harmonic transition-state theory on rev-vdW-DF2 run on the reaction RuOF4* → RuF4* + O* on Ru(0001) precovered with 5.9 CH3 per nm², 1.02 nm² cell (remark: this method missed its lab check on clean surfaces' barriers; may be too fast, as any rise to the separated fragments isn't counted) finished: log10 of the rate constant of the forward reaction in s⁻¹ at 200 °C = 11.1, log10 of the rate constant of the forward reaction in s⁻¹ at 300 °C = 11.4, log10 of the rate constant of the forward reaction in s⁻¹ at 400 °C = 11.6
harmonic transition-state theory on RPBE//rev-vdW-DF2 run on the reaction H2O2* → OOH* + H* on Ir(111) precovered with 7.8 CO per nm², 1.03 nm² cell (remark: the layer rearranges into a higher form than its reference, and a lower one may exist; the reactant is unbound in this method, so this means little) finished: log10 of the rate constant of the forward reaction in s⁻¹ at 200 °C = 7.6, log10 of the rate constant of the forward reaction in s⁻¹ at 300 °C = 8.6, log10 of the rate constant of the forward reaction in s⁻¹ at 400 °C = 9.3
harmonic transition-state theory on optB88-vdW//rev-vdW-DF2 run on the reaction N2H4* → NH2NH* + H* on Rh(211) precovered with 1.7 acac per nm², 1.78 nm² cell, acac: acetylacetonate (remark: the same calculation in rev-vdW-DF2 missed its lab check on clean surfaces' barriers) finished: log10 of the rate constant of the forward reaction in s⁻¹ at 200 °C = 6.5, log10 of the rate constant of the forward reaction in s⁻¹ at 300 °C = 7.7, log10 of the rate constant of the forward reaction in s⁻¹ at 400 °C = 8.6, log10 k_b (s⁻¹ per site, unit coverages) at 300 °C = 5.5
harmonic transition-state theory on RPBE//rev-vdW-DF2 run on surface reaction HCOOH_ads → COOH_ads + H_ads on Mo(110) with 4.5 × 10¹⁴ cm⁻² of preadsorbed N(CH₃)₂, cell cross-section 1.12 nm^2 (remark: the layer rearranges into a higher form than its reference, and a lower one may exist; the reactant is unbound in this method, so this means little) finished: log10 of the rate constant of the forward reaction in s⁻¹ at 200 °C = 10.4, log10 of the rate constant of the forward reaction in s⁻¹ at 300 °C = 10.8, log10 of the rate constant of the forward reaction in s⁻¹ at 400 °C = 11.2